Simulation summary

monoclinic ZrO<sub>2</sub> of space group P21/c doped with Nb at a 12.5% cation-site fraction and N at a 6.25% anion-site fraction, cell and ions relaxed to zero stress, single Zr<sub>28</sub>Nb<sub>4</sub>O<sub>60</sub>N<sub>4</sub> SQS cell
functional: DFT-HSE06
remark: not checked against measurements
calculated VBM–CBM gap (counting any defect levels): 4.11 eV

monoclinic HfO<sub>2</sub> (P2<sub>1</sub>/c), As-on-O substitution, oxygen site having 4 hafnium neighbours, mean distance 2.20 Å, excess of spin-up over spin-down worth 0 μB at charge +5 and 1 μB at charge +4, charge +5 relaxed to a metastable form
functional: HISS + one-dimensional multiphonon theory with HSE06 coupling
remark: it has rearranged away from the named sites; one charge is never the lowest (negative U); an unsure charge correction; from an extrapolated curve; other routes probably dominate; such values missed their lab check badly, and real capture can be far faster
direct MPE electron capture cross section at 300 K (initial charge +5): 3.5e-17 cm²

gaseous Zn(NCO)2, name: bis(isocyanato)zinc
functional: ωB97M-V without VV10//ωB97X-D3(BJ)
remark: not checked against measurements
average static electronic dipole polarizability: 9.44 Å³

gaseous IrOBr2, name: dibromooxoiridium
functional: ωB97M-V//ωB97X-D3(BJ)
contribution of iridium 5d atomic orbitals to the molecular orbital that loses an electron on vertical ionization: 53 %
contribution of oxygen 2p atomic orbitals to the molecular orbital that loses an electron on vertical ionization: 34 %
contribution of bromine 4p atomic orbitals to the molecular orbital that loses an electron on vertical ionization: 12 %
root-mean-square radius of the orbital emptied on vertical ionisation: 1.6 angstrom

proton bound to O at the head-to-tail 90° domain wall on (011) in polar orthorhombic (Pca21) HfO2, a twin that exchanges b and c, by the operation (a,c,b), charge +1, defect at (0.25, 0.75, 0.75) of the non-polar parent's cell, 3-fold O site, one defect per 74 Å² of wall
functional: HSE06 on r2SCAN+rVV10 geometries
remark: not checked against measurements; the periodic cell distorts the wall's potential step; the wall slides freely from some places; the wall is held partway through a step, so it depends on the defects' spacing; uncorrected for its images' field, which can attract the wall
defect binding energy at the domain wall, where positive values favour binding: 0.266 eV

monoclinic InGaZnO<sub>4</sub> (P2/m), vacancy on the O sublattice adjacent to a Hf-on-In substitution, ordered cation arrangement, In site coordinated by 6 O (mean bond 2.19 Å), O site coordinated by 1 Ga + 3 In (mean bond 2.15 Å), magnetization 1 μB in the +2 charge state and 0 μB in the +1 charge state, metastable geometry in the +1 charge state
functional: DFT-r2SCAN
remark: one charge is never the lowest (negative U); the pair isn't bound at some charges; such barriers missed their lab check, and real ones can be far lower
electron capture barrier E<sub>b</sub> (classical, CCD, initial charge state q = +2): 0.10 eV
classical hole capture barrier at charge +1 from the configuration coordinate diagram: 0.11 eV

adsorbate-free Si(001)-2×1 with SB steps in the rebonded configuration, reaction Ge2H6(g) → Ge2H5* + H* (dissociative adsorption) at two neighbouring rebonded atoms at a step's foot (bare Si and bare Si), in-plane supercell area 4.73 nm²
functional: RPBE//r2SCAN+rVV10
remark: r2SCAN+rVV10 missed its lab check on barriers; other bonds change too; the steps were kept buckled, though a level form with spins is lower in some methods
surface reaction barrier from the adsorbed reactant, E<sub>act</sub>: 0.31 eV

3-layer stack of BN in Ab Bc Ca stacking, planes listed from the bottom, A/B/C for anions, vertical displacement field given as D/ε0, positive values point upward, coordinates frozen, lower vacuum potential subtracted from upper, not counting the external field's own drop
functional: r2SCAN+rVV10
remark: not checked against measurements
Δφ (D/ε<sub>0</sub> = 2 V/nm): 1472.8 mV